Task: estimate the transition-state theory on optB88-vdW//r²SCAN+rVV10 result for the reaction Ru(tmm)(CO)3 → C7H5O3Ru* + H* (by C-H scission; Ru(tmm)(CO)3 = tricarbonyl(trimethylenemethane)ruthenium) on clean Pt(111) surface (1.07 nm² surface unit cell, gas-phase pressure of 10 Pa) (remark: r2SCAN+rVV10 missed its lab check on sticking probabilities; its electronic state is in doubt; the adsorbed molecule has a nearly broken bond; with estimated vibrations).
Answer: Arrhenius activation energy of the reaction from the adsorbed state at 250 °C 1.07 eV and decadic logarithm of the rate coefficient in s⁻¹ for reaction out of the adsorbed state at 250 °C 3.1

Task: estimate the transition-state theory on rev-vdW-DF2//r²SCAN+rVV10 result for the reaction Ru(tmm)(CO)3 → Ru(tmm)(CO)2* + CO* (Ru(tmm)(CO)3 = tricarbonyl(trimethylenemethane)ruthenium) at a full inhibitor layer of acetylacetone (enol) (bound by Hacac → C5H7O2* + ½ H2; 3.4 per nm²) on pristine TiN(100) (1.78 nm² surface unit cell, gas-phase pressure of 10 Pa) (remark: not checked against measurements; from a constrained structure, not a true saddle; its electronic state is in doubt; with estimated vibrations).
Answer: Arrhenius activation energy of the reaction from the adsorbed state at 250 °C 3.48 eV and decadic logarithm of the rate coefficient in s⁻¹ for reaction out of the adsorbed state at 250 °C -22.3